Gd3InO6 (R-3); r2SCAN+rVV10; theoretical band gap 3.86 eV
HgCd2Te3 (Cmc21); HSE06 hybrid DFT; theoretical band gap 1.06 eV
YIn(BO3)2 (R-3); HSE06 hybrid DFT; theoretical band gap 5.82 eV
anti-PbCl2-type dirubidium sulfide; HSE06 hybrid DFT; theoretical band gap 3.12 eV
Al₅Sb₃Te₃ (No. 8); r2SCAN meta-GGA; theoretical band gap 1.45 eV
Li3DyP2 (P-3m1); DD-RSH-CAM (remark: 4f levels left out); theoretical band gap 0.75 eV
dimercury difluoride (No. 139); r2SCAN+D4; theoretical band gap 1.74 eV
Pb2B2O5 (P1); an optimally tuned hybrid with spin-orbit coupling; theoretical band gap 4.35 eV
chalcopyrite magnesium germanium diphosphide; evGW0; theoretical band gap 2.39 eV; vs measured: MgGeP2 (sphalerite, F-43m): band gap = 2.0 eV
K₂HgSnSe₄ (No. 121); HSE06 hybrid DFT; theoretical band gap 2.43 eV; vs measured: K2HgSnSe4 (tetragonal): band gap = 2.01 eV
BiRhS (No. 198); r2SCAN meta-GGA; theoretical band gap 0.59 eV
Cu2ZnSiTeS3 (Pmn21); HSE06 hybrid DFT; theoretical band gap 1.84 eV
defect zinc-blende Si₃P₄; DD-RSH-CAM; theoretical band gap 0.92 eV
Hf₅Sn₃ (No. 193); r2SCAN+rVV10; theoretical band gap 0.00 eV
Cr₂SiO₅ (No. 141); r2SCAN meta-GGA; theoretical band gap 2.68 eV
MgNiF6 (R-3); r2SCAN+U; theoretical band gap 2.48 eV